formula  space group  system  method  result
Ge3SiC  C2/m, no. 12  neutral Ge vacancy (V_Ge) (next to 1 C), supercell of 30 atoms  HSE06  average DOS within approximately ±0.4 eV of the Fermi level 0.139 states/eV per atom
Co5CuGa4  P4/mmm, no. 123  (110)-oriented surface, 8.0 Å thick  PBEsol  surface energy 1.83 J m-2